[PBEsol+DMFT] TiAl2 in Cmmm, +6.75% shear strain between [100] and [001]: calculated bandgap energy = 0.0 eV
[evGW@r2SCAN] Li2Tl2STe3 in C2, -1% biaxial strain in the (001) plane: calculated bandgap energy = 1.7 eV
[HISS] Rb2In2PbSn in P4mm, +3.6% shear strain between [001] and [110]: calculated bandgap energy = 0.0 eV
[EV93] In3AlSb3As in Cm, -0.5% uniaxial strain along [100]: calculated bandgap energy = 0.4 eV
[DFT (LDA)] Sc4PSe3 in Pm-3m, -2% biaxial strain in the (111) plane: calculated bandgap energy = 0.0 eV
[DFT-r2SCAN] Li2NaTa3O9 in P-3m1: calculated bandgap energy = 2.8 eV
[HSE06+D3(BJ)] Zr2SSeTe2 in P3m1, at 1 GPa: calculated bandgap energy = 0.0 eV
[HSEsol] Nb2Ru5Ir in Amm2, on the lattice of V2Ru5Ir: calculated bandgap energy = 0.0 eV
[HISS+SOC] BaCaAg2As2 in C2/m: calculated bandgap energy = 0.7 eV
[r2SCAN+SOC] CaTiPt2Sn in I-4m2, on the lattice of CaTiPt2Al: calculated bandgap energy = 0.0 eV
[DFT-HSE06] PbCdSn2Te4 in P2/m, -1.6% uniaxial strain along [001]: calculated bandgap energy = 0.0 eV
[HSE03] CaNi2AgZn2 in P-3m1, on the lattice of CaAu2AgZn2: calculated bandgap energy = 0.0 eV